Q: What does r2SCAN+U give for the strontium manganese oxide Sr12Mn6O23 (space group #2)?
A: The E_hull is 6 meV atom⁻¹ and the theoretical density is 5.34 g/cm³.

Task: estimate the r2SCAN+rVV10 result for the palladium vanadium selenide Pd3VSe4 (space group #215).
Answer: ε′(633 nm) 1.5 and optical dielectric constant (imaginary part, 633 nm) 9.5

Task: estimate the r2SCAN+U shifted to the HSE06 gap result for the sodium lithium manganese fluoride Na2LiMnF6 (space group #14).
Answer: refractive index at 589 nm in a direction 10° from the a axis 1.44, refractive index n along [010] at λ = 589 nm 1.47 and principal index of refraction at λ = 589 nm with vibration direction 24° from c 1.49

Task: estimate the r2SCAN result for CaIrInSn (space group C2/m).
Answer: ωp 4.41 eV, rms electron group velocity at EF 6.39 ×10⁵ m/s, λ × ρ0 16.8 ×10⁻¹⁶ Ω m², smallest principal plasma frequency 3.31 eV, max. plasma freq. 5.17 eV and ρλ product along the best axis 12.4 ×10⁻¹⁶ Ω m²

Task: estimate the r2SCAN+rVV10 result for C21H14N2O2 (space group #2).
Answer: CBM effective mass 5.40 m_e

Task: estimate the r2SCAN result for RuCuZnAl (space group Pmmm).
Answer: atomic volume 13 Å³ per atom

Q: What does r2SCAN give for La2Mg4NiRu (space group Amm2)?
A: The C44 is 6.1 GPa, the C55 is 32.9 GPa and the C66 is 52.1 GPa.

Task: estimate the HSE06 result for the calcium gold arsenide Ca2AuAs (space group #225).
Answer: computed min. direct gap 0.38 eV, computed fundamental gap including spin–orbit effects 0.15 eV and computed minimum direct band gap with spin-orbit coupling 0.15 eV

Task: estimate the r2SCAN result for the barium scandium fluoride BaSc2F8 (space group #12).
Answer: average partial charge on barium by Bader partitioning 1.75 e, average partial charge on scandium by Bader partitioning 2.28 e and average partial charge on fluorine by Bader partitioning -0.79 e

Q: What does r2SCAN give for the potassium silver fluoride K3Ag2F7 (space group #68)?
A: The 3p orbital population per K atom (occupied states) is 6.0, the band center ε_3p − EF of occupied K states is -12.32 eV, the 4d orbital population per Ag atom (occupied states) is 9.3, the band center ε_4d − EF of occupied Ag states is -2.95 eV, the 2p orbital population per F atom (occupied states) is 5.7 and the band center ε_2p − EF of occupied F states is -3.74 eV.

Q: What does r2SCAN give for the Sr-Sn compound Sr2Sn3 (space group #127)?
A: The ħω_p (intraband, unscreened) is 3.76 eV, the lowest principal unscreened plasma frequency is 3.02 eV, the lowest plasmon energy is 11.35 eV, the −ε1/ε2 at 633 nm is 0.31, the solar absorptance of an opaque sample is 45 % and the light transmittance τv of a 10 nm layer is 31 %.

Task: estimate the r2SCAN+U result for the hafnium molybdenum oxide HfMoO4 (space group #12).
Answer: mean atoms-in-molecules (AIM) basin volume for Hf 10.0 Å^3, mean atoms-in-molecules (AIM) basin volume for Mo 10.8 Å^3 and mean atoms-in-molecules (AIM) basin volume for O 13.0 Å^3

Q: What does r2SCAN+rVV10 give for GeSbTe3 (space group R3m)?
A: The C11 is 64.8 GPa, the C12 is 36.7 GPa, the C13 is 20.1 GPa, the C33 is 35.7 GPa, the C44 is 7.8 GPa and the C14 is -3.0 GPa.

Q: What does r2SCAN give for Sr5Ga2Ge (space group I4/mcm)?
A: The 4p orbital population per Ge atom (occupied states) is 4.2 and the band center ε_4p − EF of occupied Ge states is -1.22 eV.

Task: estimate the r2SCAN result for the Ag-Ga-Sn compound Ag6GaSn (space group #123).
Answer: mean atoms-in-molecules (AIM) basin volume for Ag 17.8 Å^3, mean atoms-in-molecules (AIM) basin volume for Ga 15.9 Å^3 and mean atoms-in-molecules (AIM) basin volume for Sn 20.4 Å^3

Task: estimate the r2SCAN+U result for the sodium cerium copper fluoride NaCeCu2F8 (space group #97).
Answer: enthalpy of formation -2.9 eV per atom

Task: estimate the r2SCAN result for the scandium nickel germanide Sc6Ni5Ge (space group #71).
Answer: ε′(633 nm) 2.0 and optical dielectric constant (imaginary part, 633 nm) 7.8

Q: What does r2SCAN give for the Sr-Cu compound SrCu2 (space group #141)?
A: The incompressibility is 52 GPa.

Task: estimate the r2SCAN+U result for the strontium neptunium plutonium oxide Sr2NpPuO6 (space group #14).
Answer: mean atoms-in-molecules (AIM) basin volume for Sr 17.1 Å^3, mean atoms-in-molecules (AIM) basin volume for Np 16.4 Å^3, mean atoms-in-molecules (AIM) basin volume for Pu 16.1 Å^3 and mean atoms-in-molecules (AIM) basin volume for O 15.3 Å^3

Task: estimate the r2SCAN result for NASICON-type BaTi4(PO4)6.
Answer: electric field gradient Vzz at Ba -24.4 ×10²¹ V/m², EFG asymmetry parameter η at the Ba site 0.00, absolute value of eQV_zz/h at the barium nucleus 139 MHz, highest pure quadrupole resonance frequency of barium 69.6 MHz, electric field gradient Vzz at P 0.77 ×10²¹ V/m² and EFG asymmetry parameter η at the P site 0.59

Task: estimate the r2SCAN+rVV10 result for C15H16F3NO4 (space group #2).
Answer: electric field gradient Vzz at N -5.76 ×10²¹ V/m², EFG asymmetry parameter η at the N site 0.60, absolute value of eQV_zz/h at the nitrogen nucleus 2.85 MHz and highest pure quadrupole resonance frequency of nitrogen 2.56 MHz

Task: estimate the r2SCAN result for Pt2CoAl (space group I4/mmm) (remark: metallic, and in good metals electrons carry most of the heat).
Answer: ratio of bulk to shear moduli (K/G) 2.24, longitudinal wave velocity 4.90 km/s, transverse sound velocity 2.59 km/s, average elastic wave velocity vm 2.90 km/s, Debye temperature 360 K and minimum lattice thermal conductivity 0.98 W/m·K

Q: What does r2SCAN give for the Y-Ag-Zn compound Y2Ag4Zn3 (space group #69)?
A: The product of resistivity and electron mean free path along the least favourable axis is 16.0 ×10⁻¹⁶ Ω m².

Q: What does r2SCAN+U shifted to the HSE06 gap give for the magnesium aluminum vanadium oxide MgAlVO4 (space group #74)?
A: The long-wavelength refractive index is 1.86, the clamped-ion dielectric permittivity ε(∞) is 3.46, the refractive index at a wavelength of 589 nm is 1.89, the double refraction at long wavelengths is 0.076, the Δn at 589 nm is 0.086 and the V-number is 35.